Calculated properties

alpha-NaH2N, +3% uniaxial strain along [001]; GGA-PBEsol; lowest Γ-point phonon frequency excluding acoustic modes (imaginary reported as negative) -48.17 cm-1; direction-averaged optical dielectric constant 2.612; mean long-wavelength refractive index 1.616
Zn3S2Te (space group I-4m2), -4.5% biaxial strain in the (001) plane; HSEsol; theoretical lowest direct bandgap 1.767 eV
2H-molybdenum disulfide, at 0.5 GPa; HSE06@PBE; theoretical VBM–CBM gap 1.3 eV
CuPt-ordered Ga2AsSb (space group R3m); DFT-LDA; E_f -0.2 eV per atom